First-principles data

* Ga4Zr8CN3 (P-3m1), neutral antisite Ga on the Zr sublattice (site 3 of 4), 48-atom cell: r²SCAN density of states within about 0.4 eV of the Fermi energy 0.339 states/eV per atom
* Pd4GeSi3 (Pm), Ni dopant on a Si site (site 3 of 3), 1 in 12: HSE (remark: doubtful: the average over energy may be far from the value at the Fermi level itself, and can even change the other way) density of states within about 0.4 eV of the Fermi energy 0.203 states/eV per atom
* AlCu2Zr5 (C2/m), Ga dopant on an Al site, 1 in 4: vdW-DF3-opt2 density of states within about 0.4 eV of the Fermi energy 0.875 states/eV per atom
* Pd2Nb (Immm), Bi dopant on a Nb site, 1 in 9: GGA-PBEsol density of states within about 0.4 eV of the Fermi energy 0.675 states/eV per atom
* SnIn2Ag8 (P-1): r²SCAN+SOC density of states within about 0.4 eV of the Fermi energy 0.267 states/eV per atom
* Au2LaGe2 (I4/mmm), Ni dopant on an Au site, 1 in 10: r²SCAN density of states within about 0.4 eV of the Fermi energy 0.309 states/eV per atom
* Nb4Hf2CN5 (P3m1), neutral Hf vacancy (next to 3 C and 3 N), 48-atom cell: GGA-PBEsol density of states within about 0.4 eV of the Fermi energy 0.303 states/eV per atom
* Sc3PdCu8 (P3m1), neutral Sc vacancy (next to 12 Cu, 3 Pd and 1 Sc), 36-atom cell: HISS density of states within about 0.4 eV of the Fermi energy 0.431 states/eV per atom
* Cu2Ca3O5 (Immm), neutral interstitial O, 50-atom cell: r²SCAN-L density of states within about 0.4 eV of the Fermi energy 0.209 states/eV per atom
* AuRh2La5 (Fmmm): HSE density of states within about 0.4 eV of the Fermi energy 0.891 states/eV per atom
* W2NiCoP4 (P-3m1), neutral antisite Ni on the Co sublattice, 32-atom cell: GGA-PBEsol density of states within about 0.4 eV of the Fermi energy 0.307 states/eV per atom
* In4Ga2As3Sb3 (Pm), neutral Sb-on-As antisite (site 3 of 3), 24-atom cell: r²SCAN density of states within about 0.4 eV of the Fermi energy 0.051 states/eV per atom
* AgCo (P-3m1), Cd dopant on an Ag site, 1 in 18: r²SCAN (remark: doubtful: the cells may differ in a second way, such as a distortion that only some of them made, so their differences needn't come from the stated change) density of states within about 0.4 eV of the Fermi energy 0.618 states/eV per atom, spin polarization near the Fermi level -56.15 %, net spin magnetization integrated over the cell 33.61 μB, maximum site-projected spin moment 2.074 μB
* GaInMg14 (P4/mmm): r²SCAN (remark: doubtful) density of states within about 0.4 eV of the Fermi energy 0.346 states/eV per atom
* NiVO4 (Imma): GGA-PBEsol (remark: doubtful: the moment doesn't fit the electron count, so bands are partly filled on this k-mesh) density of states within about 0.4 eV of the Fermi energy 0.519 states/eV per atom, spin polarization near the Fermi level 8.00 %, maximum site-projected spin moment 0.129 μB
* AlB2-type ScB2, Pb dopant on a Sc site, 1 in 8: r²SCAN density of states within about 0.4 eV of the Fermi energy 0.299 states/eV per atom
* GeSi3C (R3m): r²SCAN density of states within about 0.4 eV of the Fermi energy 0.089 states/eV per atom
* ZrNbTi6Si8 (P2/m), neutral Si vacancy (next to 1 Nb, 4 Si, 5 Ti and 2 Zr), 32-atom cell: GGA-PBEsol density of states within about 0.4 eV of the Fermi energy 0.653 states/eV per atom
* Sn2Al3RhY3 (P31m): MN15-L density of states within about 0.4 eV of the Fermi energy 0.322 states/eV per atom
* In2ZnMg5 (C2/m), Pb dopant on an In site, 1 in 8: HSE density of states within about 0.4 eV of the Fermi energy 0.333 states/eV per atom
* MoP2 (Cmc2_1): r²SCAN density of states within about 0.4 eV of the Fermi energy 0.167 states/eV per atom
* Al2Ni3 (Fdd2), Pt dopant on a Ni site (site 1 of 2), 1 in 18: GGA-PBEsol density of states within about 0.4 eV of the Fermi energy 0.629 states/eV per atom
* AlCuNi2 (R-3m): BEEF-vdW density of states within about 0.4 eV of the Fermi energy 1.070 states/eV per atom, maximum site-projected spin moment 0.000 μB
* In3Ag3Ni4 (P-3m1): r²SCAN+SOC density of states within about 0.4 eV of the Fermi energy 0.555 states/eV per atom